| Formula | System | Theory | Remark | Result |
|---|---|---|---|---|
| Ir_2/SiO₂(101) (α-cristobalite, 2.4 OSiMe3 nm⁻², 2.4 OH nm⁻²) | lowest heaped or upright form | r²SCAN+rVV10 | may include a change of the surface itself; an atom lies within the surface | shortest Ir-Ir distance within the cluster 2.21 Å; shortest distance to a surface O atom 2.22 Å; net Bader charge on the cluster 0.04 e; net Hirshfeld spin moment on the cluster 3.8 μB; adhesion energy against the free cluster frozen in this shape (positive if bound) 1.50 eV |
| 3-atom Ir cluster on bare β-Mo₂N(001) | lowest flat-lying form | DFT-PBEsol | - | shortest Ir-Ir distance within the cluster 2.69 Å; shortest distance to a surface N atom 1.90 Å; net Bader charge on the cluster -1.74 e; net Hirshfeld spin moment on the cluster 0.0 μB; adhesion energy against the free cluster frozen in this shape (positive if bound) 14.81 eV |
| adsorbed iridium cluster of 6 atoms on single-layer MoS₂ | lowest heaped or upright form | r²SCAN+rVV10 | - | shortest Ir-Ir distance within the cluster 2.34 Å; shortest distance to a surface S atom 2.18 Å; net Bader charge on the cluster 0.36 e; net Hirshfeld spin moment on the cluster 3.8 μB; adhesion energy against the free cluster frozen in this shape (positive if bound) 5.56 eV |
| 6-atom Ir cluster on the Cu(100) surface | lowest heaped or upright form | r²SCAN+rVV10 | - | shortest Ir-Ir distance within the cluster 2.39 Å; shortest distance to a surface Cu atom 2.45 Å; net Bader charge on the cluster -1.22 e; net Hirshfeld spin moment on the cluster 2.8 μB; adhesion energy against the free cluster frozen in this shape (positive if bound) 14.48 eV |
| 6-atom Ir cluster on the Co(0001) surface | lowest flat-lying form | RPBE | - | shortest Ir-Ir distance within the cluster 2.58 Å; shortest distance to a surface Co atom 2.47 Å; net Bader charge on the cluster -1.55 e; net Hirshfeld spin moment on the cluster 4.5 μB; adhesion energy against the free cluster frozen in this shape (positive if bound) 14.00 eV |
| Ir_n cluster (n = 3) on Si(100)-(2×1) precovered with one OH + H pair per dimer, all OH on a single side of the dimer row | lowest form found, including any reaction with the surface | r²SCAN+rVV10 | an atom lies within the surface; it reacts with the surface, and a lower structure may well be missing | shortest Ir-Ir distance within the cluster 2.82 Å; shortest distance to a surface H atom 1.61 Å; net Hirshfeld spin moment on the cluster 0.3 μB; adhesion energy against the free cluster frozen in this shape (positive if bound) 16.00 eV |
| α-MoO₃(010)-supported Ir_5 cluster (bare support) | lowest flat-lying form | r²SCAN+rVV10 | the flat form isn't level | shortest Ir-Ir distance within the cluster 2.35 Å; shortest distance to a surface O atom 1.91 Å; net Bader charge on the cluster 1.93 e; net Hirshfeld spin moment on the cluster 1.6 μB; adhesion energy against the free cluster frozen in this shape (positive if bound) 8.03 eV |
| a 3-atom Ir cluster on TiN(111), with a full layer of O in the places of the next N, and H on one O in three | lowest flat-lying form | r²SCAN+rVV10 | an idealized termination | shortest Ir-Ir distance within the cluster 2.25 Å; shortest distance to a surface O atom 2.01 Å; net Bader charge on the cluster 0.35 e; net Hirshfeld spin moment on the cluster 1.6 μB; adhesion energy against the free cluster frozen in this shape (positive if bound) 2.73 eV |